Calculations on an antiparallel bilayer of GaS on H-MoTe2 with its upper layer shifted 7/12 of the cell's long diagonal from AbA AccA stacking (sites lettered from the bottom, anions in capitals, strained to a common lattice, AbA BaaB is at 1/3) with r2SCAN+rVV10 (remark: not checked against measurements) yield an energy relative to AbA BaaB stacking of 18.48 meV per unit cell, a spacing of the atomic planes bounding the van der Waals gap of 3.506 Å and a dipole potential step (upper vacuum relative to lower vacuum) of 36.5 mV.